First-principles data

We ran MS-B86bl on LiAlO2 in P63/mmc (at 4 GPa) and found that its harmonic average of the effective mass of holes over crystal directions is 1.166 mₑ. We ran G0W0+BSE on C10H12N2 in P21/c and found that its real part of the complex refractive index at 589 nm with excitonic effects is 1.751.